First-principles data

B3CdHfLi in P-3m1, #164 was studied in r²SCAN, where its elastic shear modulus equals 52 GPa and its Young's modulus E equals 130 GPa.
Rb2In6As4Se in Fmm2 (temperature: 600, bands: hse06, carriers: holes, doping: 19) was studied in strained cells' levels (r2SCAN, without spin-orbit coupling), where its valence-band deformation potential equals 0.7 eV.
Within r²SCAN, O7Sn3Zn in Pmn21, #31 is found to have a mean atomic volume of 12.0 Å^3/atom.
Within TASK, C7MgSi7 in P3m1, #156 is found to have a calculated E_g^dir − E_g (TASK) of 1.95 eV.